1. Ga1 Ge1 Te1 in R-3m: LDA enthalpy of formation -0.2 eV atom⁻¹
2. Bi1 In4 P3 in I4mm: PET-MAD-S 1.6 (machine-learned potential) G_Hill 13.73 GPa, Young's modulus (Voigt–Reuss–Hill average) 36.33 GPa, frequency of the highest optical mode at Γ in the computed cell 253.0 cm^-1
3. LiGdOS in P4/nmm, Zn substituting for Li, under -0.5% of biaxial strain in the (001) plane (on the ordered crystal's own axes), 25% Zn: PBE (remark: doubtful) cell spin magnetic moment 27.25 μB, largest on-site spin moment 6.665 μB
4. La1 Sr1 in P-6m2, (11-20) surface plane, 7.7 Å thin film: PBE N(E) within ~0.2 eV of EF 1.827 states/eV per atom